First-principles data

According to DFT-PBEsol, the (10-10) surface of CaNi2 (space group P63/mmc) (13.0 Å film) has a γ_surf of 1.16 J/m2.
At the DFT-PBEsol level, a rutile-type RuO2(100) slab (8.9 Å film) shows a γ_surf of 1.64 J/m2.
According to DFT (r2SCAN), a neutral S vacancy (V_S) in Ga1 S1 (space group Pnnm, No. 58) (64-atom cell) has a mean radial displacement of the defect's first coordination shell (positive outward) of -0.382 Å and a maximum host-atom displacement of 0.454 Å.
At the hybrid DFT (HSE06) level, ordered Rb0.8K0.2F (space group I4/m, No. 87) shows a mean atomic volume of 22.3 Å3/atom.
At the DFT (r2SCAN) level, a neutral Mg-on-Ga antisite in Mg3ZnGa4 (space group P-1) (32-atom cell) shows a density of states within about 0.4 eV of the Fermi energy of 0.322 states/eV per atom.
At the DFT-PBEsol level, BaSrCrNbO6 (space group F-43m) (remark: not the ground state; doubtful: the cell and its end members may not have kept one structure) shows a ΔH_mix relative to Ba2CrNbO6 (Fm-3m) and Sr2CrNbO6 (Fm-3m) of 5.145 meV/atom.
According to DFT-PBEsol, Ga1 O2 Pd1 (space group R-3m, No. 166) has an elastic constant C33 of 573.4 GPa, an elastic constant C44 of 43.40 GPa, a Poisson's ratio (Hill) of 0.320, a speed of sound (longitudinal, polycrystalline) of 6.128 km s⁻¹, a polycrystalline shear wave velocity of 3.155 km s⁻¹ and a θD from the mean sound velocity of 469.9 K.
According to hybrid DFT (HSE06), a neutral Sb vacancy (V_Sb) in N2 S1 Sb1 Ti4 (space group P-6m2, No. 187) (32-atom cell) (remark: doubtful: the average over energy may be far from the value at the Fermi level itself, and can even change the other way) has a density of states within about 0.4 eV of the Fermi energy of 0.392 states/eV per atom.
According to MACE-MPA-0 (machine-learned potential), Au1 Co3 Sn2 (space group P-3m1, No. 164) has a bulk modulus of 148 GPa.
According to DFT (r2SCAN), Fe substituting for Cu in CuO (space group I4/m) (1 in 16) has an electron spin polarization in an energy window around EF of -9.97 %, a net μ_spin per cell of 5.507 Bohr magnetons and a maximum spin magnetic moment on a single atom of 3.762 Bohr magnetons.
According to r2SCAN+D3(BJ), an atomically thin sheet of ordered W0.5Mo0.5S1.5Se0.5 (space group C2/m, No. 12) (1 layer) (remark: doubtful) has a directional harmonic mean hole mass ⟨1/mh*⟩⁻¹ of 0.488 mₑ.
At the HISS level, a thin (100)-oriented layer of C2 Nb2 Zr1 (about 10 Å thick (on the ordered crystal's own axes), with Ge for the outermost C) shows a work function Φ of 4.62 eV.